At the r2SCAN level, As3 Ga5 N1 P1 (Cm) (remark: doubtful: the gap is so narrow that the bands may be inverted) shows an electron effective mass m* of 0.06 m_0. At the AM05 level, Br5 Cs2 Ge1 I1 (I4mm) shows an electron effective mass m* of 0.37 m_0. At the PBEsol level, Fe1 Pt1 Sb2 Ti2 (I-42d) (remark: doubtful) shows an electron effective mass m* of 0.65 m_0. At the HSE06 level, ordered MgZr0.5Ti0.5O3 (P21/c) shows an electron effective mass m* of 1.11 m_0. At the PBEsol level, Ag2 Bi1 K4 Sb1 (Amm2) shows an electron effective mass m* of 0.33 m_0. According to PBEsol, Fr2 H6 Pd1 (Fm-3m) has an electron effective mass m* of 1.19 m_0. According to r2SCAN, SrCaO4 (C2/m) (remark: doubtful: it relaxed to a cell whose proportions differ from the given one's by over 8%) has an electron effective mass m* of 0.73 m_0. At the r2SCAN level, Al2 Ge2 O8 Sr1 (P-3) shows an electron effective mass m* of 0.44 m_0.